Calculated properties

PBEsol run on ScNi4Ag [#216] (remark: doubtful) finished: theoretical density = 8.449 g cm⁻³, avg. NN distance rNN = 2.513 Å, a-axis length = 6.729 Å, mean bond length between the Sc site and its 16 nearest neighbours = 2.821 Å
PBEsol run on CdHgZn2Se4 [#160] finished: bulk modulus = 56 GPa